Calculated properties

Nb3WSe8 in Cm was studied in r²SCAN+rVV10, where its layer thickness between outermost nuclei equals 3.40 Å, its layer strain when freed equals 0.0 %, its layer spacing in the crystal equals 6.45 Å and its shortest contact between layers equals 3.64 Å.

AlBiS in C2/m was studied in r²SCAN+rVV10, where its layer thickness between outermost nuclei equals 2.83 Å, its layer spacing in the crystal equals 5.88 Å and its shortest contact between layers equals 3.89 Å.

Within r²SCAN+rVV10, C₁₂H₈CoN₂O₆ in C2/c is found to have a layer thickness between outermost nuclei of 4.57 Å, a layer strain when freed of -0.5 %, a layer spacing in the crystal of 5.32 Å and a shortest contact between layers of 2.16 Å.

Within r²SCAN+rVV10, CaNSr₂ in Immm is found to have a layer thickness between outermost nuclei of 3.48 Å, a layer spacing in the crystal of 6.62 Å and a shortest contact between layers of 4.45 Å.

NO₄Y in Pcca was studied in r²SCAN+rVV10, where its layer thickness between outermost nuclei equals 9.01 Å, its layer spacing in the crystal equals 9.19 Å and its shortest contact between layers equals 2.74 Å.

Within r²SCAN+rVV10, BrCGd in C2/m is found to have a layer thickness between outermost nuclei of 6.72 Å, a layer strain when freed of 0.0 %, a layer spacing in the crystal of 9.83 Å and a shortest contact between layers of 3.86 Å.

Zr2SbSe6 in C2/m was studied in r²SCAN+rVV10, where its layer thickness between outermost nuclei equals 3.19 Å, its layer strain when freed equals 0.0 %, its layer spacing in the crystal equals 6.30 Å and its shortest contact between layers equals 3.63 Å.

Within r²SCAN+rVV10, Sr2PtCu in R3m is found to have a layer thickness between outermost nuclei of 3.77 Å, a layer strain when freed of 0.7 %, a layer spacing in the crystal of 7.72 Å and a shortest contact between layers of 4.59 Å.

Within r²SCAN+rVV10, ordered Zr₀.₇₅Ti₀.₂₅S₂ in R3̄m is found to have a layer thickness between outermost nuclei of 2.93 Å, a layer strain when freed of 0.0 %, a layer spacing in the crystal of 5.97 Å and a shortest contact between layers of 3.69 Å.

Within r²SCAN+rVV10, C10H8Br2CdN2 in Pban is found to have a layer thickness between outermost nuclei of 4.10 Å, a layer spacing in the crystal of 6.24 Å and a shortest contact between layers of 2.68 Å.

Within r²SCAN+rVV10, CdO₈Tc₂ in P3̄m1 is found to have a layer thickness between outermost nuclei of 7.05 Å, a layer strain when freed of -2.5 %, a layer spacing in the crystal of 4.94 Å and a shortest contact between layers of 3.11 Å.

Cl₄GeMn in C2/m was studied in r²SCAN+U+rVV10, where its layer thickness between outermost nuclei equals 2.90 Å, its layer spacing in the crystal equals 5.80 Å and its shortest contact between layers equals 3.68 Å.

Within r²SCAN+rVV10, Se₁₂V₇ in C2/m is found to have a layer thickness between outermost nuclei of 9.38 Å, a layer strain when freed of 0.0 %, a layer spacing in the crystal of 12.52 Å and a shortest contact between layers of 3.71 Å.

Within r²SCAN+rVV10, Br₄Cl₃Sb₃Se in P3m1 is found to have a layer thickness between outermost nuclei of 3.54 Å, a layer strain when freed of 0.0 %, a layer spacing in the crystal of 6.28 Å and a shortest contact between layers of 3.70 Å.

Within r²SCAN+rVV10, C4H6DyFO6 in C2/m is found to have a layer thickness between outermost nuclei of 8.49 Å, a layer spacing in the crystal of 7.69 Å and a shortest contact between layers of 1.89 Å.

Within r²SCAN+rVV10, PRhSr₂ in R3m is found to have a layer thickness between outermost nuclei of 3.79 Å, a layer strain when freed of 1.7 %, a layer spacing in the crystal of 8.09 Å and a shortest contact between layers of 4.72 Å.